crystal  symmetry  functional  lowest optical phonon at the zone centre (negative if imaginary) [cm⁻¹]
tetragonal SnAl₄Sb  P4/mmm  MACE-MPA-0 (machine-learned potential)  48.39